First-principles data

Calculations on the band of the O-H stretch of weakly hydrogen-bonded OH bonded to Si (2 modes per cell) at the reacting site after the step Ta-O-H* + HfCl4 → Ta-O-HfCl3* + HCl (earlier: TaCl5 binds at O-H and loses Cl as HCl, then H2O replaces the grafted group's Cl with OH, releasing HCl (four times)) on OH-terminated α-cristobalite SiO2(101) with 4.9 single Si-OH groups per nm² (cell covering 1.6 square nanometres) with r2SCAN+rVV10 (remark: not checked against measurements; the product may have lower forms) yield an infrared intensity (per cell, field normal to the surface) of 91 km/mol.